Computed values

Formula; System; Functional; Remark; E_B(Si 2p3/2) (adsorbate-free surface E_vac = 0, calibrated to one experimental line) [eV]; Si 2p3/2 CLS relative to the substrate component [eV]
dimerized Si(100) (2×1) with a monolayer of H, one on each dimer atom; "surface Si atom (bonded to H and 2 Si, and to F of the adsorbate; 0.1 Å above the adsorbate-free surface's top heavy atom) beside reacted hexafluorobutadiene (split into C4F5 (on Si) and F (on Si)), θ = 0.85 nm⁻²"; HSE06 ΔSCF on r2SCAN+rVV10 geometries; "its lab check passed, but had no case like this; other products may be lower"; 105.36; 1.45